Within MACE-MPA-0 (machine-learned potential), Al16CuRhRu6 (C2/m) is found to have a shear modulus (Hill average) of 75.51 GPa, a Young's modulus (Hill average) of 195.3 GPa, a highest zone-centre vibration of the computed cell of 416.1 cm⁻¹, an energy of mixing from Ru3CuAl8 and Ru3RhAl8 in the Immm structure of 0.144 meV/atom, a Poisson's ratio (Hill average) of 0.293 and a longitudinal speed of sound in a polycrystal of 6.550 km/s. Within PET-OMAD-S (machine-learned potential), RuSe4W2 (P-1) is found to have a shear modulus (Hill average) of 30.10 GPa, a Young's modulus (Hill average) of 74.37 GPa, a Poisson's ratio (Hill average) of 0.235, a longitudinal speed of sound in a polycrystal of 3.134 km/s, a transverse speed of sound in a polycrystal of 1.843 km/s and an elastic Debye temperature of 220.4 K. Au2CuMg3Y3 (P-62m) was studied in PET-OMAD-S (machine-learned potential), where its shear modulus (Hill average) equals 24.39 GPa, its Young's modulus (Hill average) equals 65.31 GPa, its elastic constant C11 equals 95.38 GPa, its elastic constant C12 equals 47.65 GPa, its elastic constant C13 equals 60.27 GPa and its elastic constant C33 equals 80.74 GPa. Ni4Au (C2/m) was studied in PET-OMat-S (machine-learned potential), where its shear modulus (Hill average) equals 61.55 GPa, its Young's modulus (Hill average) equals 166.1 GPa, its Poisson's ratio (Hill average) equals 0.349, its longitudinal speed of sound in a polycrystal equals 4.762 km/s, its transverse speed of sound in a polycrystal equals 2.293 km/s and its elastic Debye temperature equals 332.9 K. Within PET-OMat-S (machine-learned potential), Co3O6Rb (C2/m) is found to have a shear modulus (Hill average) of 25.45 GPa, a Young's modulus (Hill average) of 65.85 GPa, a Poisson's ratio (Hill average) of 0.294, a longitudinal speed of sound in a polycrystal of 4.595 km/s, a transverse speed of sound in a polycrystal of 2.482 km/s and an elastic Debye temperature of 339.0 K. ordered Sn0.25Ge0.75S0.25Te0.75 (Pm) was studied in DFT (PBEsol), where its shear modulus (Hill average) equals 27.74 GPa, its Young's modulus (Hill average) equals 68.30 GPa, its Poisson's ratio (Hill average) equals 0.231, its longitudinal speed of sound in a polycrystal equals 3.638 km/s, its transverse speed of sound in a polycrystal equals 2.151 km/s and its elastic Debye temperature equals 239.4 K. FeMn4Ta5 (P4/mmm) was studied in PET-OMat-S (machine-learned potential), where its shear modulus (Hill average) equals 100.3 GPa, its Young's modulus (Hill average) equals 261.8 GPa, its elastic constant C11 equals 402.1 GPa, its elastic constant C12 equals 137.4 GPa, its elastic constant C13 equals 134.4 GPa and its elastic constant C33 equals 399.2 GPa. V5Cr (P63/mmc) was studied in SevenNet-0 (machine-learned potential), where its shear modulus (Hill average) equals 32.56 GPa, its Young's modulus (Hill average) equals 92.84 GPa, its elastic constant C11 equals 285.7 GPa, its elastic constant C12 equals 167.3 GPa, its elastic constant C13 equals 182.7 GPa and its elastic constant C33 equals 244.9 GPa. Au2Bi2SbSn (Cm) was studied in MACE-MPA-0 (machine-learned potential), where its shear modulus (Hill average) equals 4.52 GPa, its Young's modulus (Hill average) equals 13.18 GPa, its Poisson's ratio (Hill average) equals 0.457, its longitudinal speed of sound in a polycrystal equals 2.341 km/s, its transverse speed of sound in a polycrystal equals 0.661 km/s and its elastic Debye temperature equals 73.79 K. Pd2PtAl (P4/mmm) was studied in MACE-MPA-0 (machine-learned potential), where its shear modulus (Hill average) equals 64.98 GPa, its Young's modulus (Hill average) equals 172.8 GPa, its energy of mixing from Pt3Al and Pd3Al in the Pm-3m structure equals -7.052 meV/atom, its Poisson's ratio (Hill average) equals 0.330, its longitudinal speed of sound in a polycrystal equals 4.621 km/s and its transverse speed of sound in a polycrystal equals 2.328 km/s. Within DFT (PBEsol), AlGaSe4Zn (Imma) is found to have a shear modulus (Hill average) of 31.82 GPa, a Young's modulus (Hill average) of 83.26 GPa, an energy of mixing from ZnGa2Se4 and ZnAl2Se4 in the Fd-3m structure of 0.876 meV/atom, a Poisson's ratio (Hill average) of 0.308, a longitudinal speed of sound in a polycrystal of 4.644 km/s and a transverse speed of sound in a polycrystal of 2.445 km/s. Within PET-OMat-S (machine-learned potential), C4Hf2TiW (R3m) is found to have a shear modulus (Hill average) of 184.3 GPa, a Young's modulus (Hill average) of 448.6 GPa, an elastic constant C11 of 504.4 GPa, an elastic constant C12 of 137.6 GPa, an elastic constant C13 of 153.3 GPa and an elastic constant C33 of 480.9 GPa.